Computed values

C12H12CuN2O2S in P-1 by r²SCAN+rVV10 → hole eff. mass (20° from [1−10]) 20 m_e, m*h (∥ [10−1]) 26 m_e